Simulation summary

neutral K atom interacting with a neutral Co atom in vacuum, lowest state found, referenced to the free atoms by scalar-relativistic r²SCAN (remark: not checked against measurements; r2SCAN's free Co atom has a configuration that isn't the lowest in CCSD(T)) => interaction energy at a separation of 0.8 Å 164.0 eV, interaction energy at a separation of 0.9 Å 98.70 eV, interaction energy at a separation of 1 Å 61.47 eV, interaction energy at a separation of 1.1 Å 38.74 eV, interaction energy at a separation of 1.2 Å 24.27 eV, interaction energy at a separation of 1.3 Å 15.05 eV
neutral F atom interacting with a neutral Ne atom in vacuum, lowest state found, referenced to the free atoms by scalar-relativistic r²SCAN (remark: not checked against measurements) => interaction energy at a separation of 0.3 Å 960.2 eV, interaction energy at a separation of 0.35 Å 663.3 eV, interaction energy at a separation of 0.4 Å 467.0 eV, interaction energy at a separation of 0.45 Å 332.6 eV, interaction energy at a separation of 0.5 Å 239.7 eV, interaction energy at a separation of 0.6 Å 129.6 eV
neutral Li atom interacting with a neutral Ba atom in vacuum, lowest state found, referenced to the free atoms by scalar-relativistic Hartree-Fock (remark: not checked against measurements) => interaction energy at a separation of 1.4 Å 13.48 eV, interaction energy at a separation of 1.5 Å 9.821 eV, interaction energy at a separation of 1.6 Å 7.240 eV, interaction energy at a separation of 1.8 Å 4.169 eV, interaction energy at a separation of 2 Å 2.643 eV, interaction energy at a separation of 2.2 Å 1.836 eV
neutral Rh atom interacting with a neutral Hg atom in vacuum, lowest state found, referenced to the free atoms by scalar-relativistic Hartree-Fock (remark: not checked against measurements) => interaction energy at a separation of 1.5 Å 38.17 eV, interaction energy at a separation of 1.6 Å 26.07 eV, interaction energy at a separation of 1.8 Å 12.12 eV, interaction energy at a separation of 2 Å 5.307 eV, interaction energy at a separation of 2.2 Å 2.237 eV, interaction energy at a separation of 2.4 Å 0.894 eV
neutral Br atom interacting with a neutral W atom in vacuum, lowest state found, referenced to the free atoms by scalar-relativistic ωB97M-V (remark: not checked against measurements; lacks spin-orbit coupling, which matters here) => interaction energy at a separation of 1.1 Å 133.4 eV, interaction energy at a separation of 1.2 Å 86.67 eV, interaction energy at a separation of 1.3 Å 55.43 eV, interaction energy at a separation of 1.4 Å 35.19 eV, interaction energy at a separation of 1.5 Å 21.77 eV, interaction energy at a separation of 1.6 Å 12.70 eV
homonuclear pair of neutral manganese atoms in isolation, lowest state found, referenced to the free atoms by scalar-relativistic PBE0 (remark: not checked against measurements) => interaction energy at a separation of 1.1 Å 30.67 eV, interaction energy at a separation of 1.2 Å 17.31 eV, interaction energy at a separation of 1.3 Å 10.25 eV, interaction energy at a separation of 1.4 Å 6.857 eV, interaction energy at a separation of 1.5 Å 5.502 eV, interaction energy at a separation of 1.6 Å 4.600 eV
neutral Co atom interacting with a neutral Ir atom in vacuum, lowest state found, referenced to the free atoms by scalar-relativistic r²SCAN (remark: not checked against measurements) => interaction energy at a separation of 0.8 Å 408.1 eV, interaction energy at a separation of 0.9 Å 236.3 eV
neutral Tc atom interacting with a neutral Ba atom in vacuum, lowest state found, referenced to the free atoms by scalar-relativistic Hartree-Fock (remark: not checked against measurements) => interaction energy at a separation of 0.35 Å 8945.9 eV, interaction energy at a separation of 0.4 Å 6178.9 eV, interaction energy at a separation of 0.45 Å 4463.5 eV, interaction energy at a separation of 0.5 Å 3314.7 eV, interaction energy at a separation of 0.6 Å 1890.6 eV, interaction energy at a separation of 0.7 Å 1099.4 eV
neutral S atom interacting with a neutral Sb atom in vacuum, lowest state found, referenced to the free atoms by scalar-relativistic ωB97M-V (remark: not checked against measurements) => interaction energy at a separation of 0.6 Å 887.1 eV, interaction energy at a separation of 0.7 Å 531.7 eV, interaction energy at a separation of 0.8 Å 323.7 eV, interaction energy at a separation of 0.9 Å 205.0 eV, interaction energy at a separation of 1 Å 134.6 eV, interaction energy at a separation of 1.1 Å 90.28 eV
neutral Zr atom interacting with a neutral Ba atom in vacuum, lowest state found, referenced to the free atoms by scalar-relativistic CCSD(T) (remark: not checked against measurements; less sure, as one determinant describes the pair poorly) => interaction energy at a separation of 2.4 Å 0.335 eV, interaction energy at a separation of 2.6 Å -0.028 eV
an isolated pair of neutral Xe and Ta atoms, lowest electronic state found, relative to the separate atoms by scalar-relativistic MP2 (remark: not checked against measurements) => interaction energy at a separation of 0.6 Å 2286.2 eV, interaction energy at a separation of 0.7 Å 1308.9 eV, interaction energy at a separation of 0.8 Å 777.3 eV, interaction energy at a separation of 0.9 Å 484.5 eV, interaction energy at a separation of 1 Å 313.1 eV, interaction energy at a separation of 1.1 Å 206.3 eV
neutral Li atom interacting with a neutral Tc atom in vacuum, lowest state found, referenced to the free atoms by scalar-relativistic MP2 (remark: not checked against measurements) => interaction energy at a separation of 0.1 Å 8804.9 eV, interaction energy at a separation of 0.125 Å 6072.4 eV, interaction energy at a separation of 0.15 Å 4392.5 eV, interaction energy at a separation of 0.2 Å 2566.4 eV, interaction energy at a separation of 0.25 Å 1667.4 eV, interaction energy at a separation of 0.3 Å 1142.9 eV
neutral O atom interacting with a neutral Ru atom in vacuum, lowest state found, referenced to the free atoms by scalar-relativistic r²SCAN (remark: not checked against measurements) => interaction energy at a separation of 0.15 Å 11501.8 eV, interaction energy at a separation of 0.2 Å 6731.4 eV, interaction energy at a separation of 0.25 Å 4205.0 eV, interaction energy at a separation of 0.3 Å 2739.2 eV, interaction energy at a separation of 0.35 Å 1859.9 eV, interaction energy at a separation of 0.4 Å 1312.9 eV
neutral Zn atom interacting with a neutral Ru atom in vacuum, lowest state found, referenced to the free atoms by scalar-relativistic LDA (remark: not checked against measurements) => interaction energy at a separation of 2.2 Å -1.184 eV, interaction energy at a separation of 2.4 Å -1.166 eV
neutral Ba atom interacting with a neutral Ta atom in vacuum, lowest state found, referenced to the free atoms by scalar-relativistic LDA (remark: not checked against measurements; lacks spin-orbit coupling, which matters here) => interaction energy at a separation of 1.2 Å 129.2 eV, interaction energy at a separation of 1.3 Å 85.45 eV, interaction energy at a separation of 1.4 Å 55.79 eV, interaction energy at a separation of 1.5 Å 36.24 eV, interaction energy at a separation of 1.6 Å 22.98 eV, interaction energy at a separation of 1.8 Å 8.249 eV
neutral Zr atom interacting with a neutral I atom in vacuum, lowest state found, referenced to the free atoms by scalar-relativistic MP2 (remark: not checked against measurements) => interaction energy at a separation of 0.8 Å 622.2 eV, interaction energy at a separation of 0.9 Å 395.3 eV, interaction energy at a separation of 1 Å 262.4 eV, interaction energy at a separation of 1.1 Å 178.4 eV, interaction energy at a separation of 1.2 Å 122.4 eV, interaction energy at a separation of 1.4 Å 57.93 eV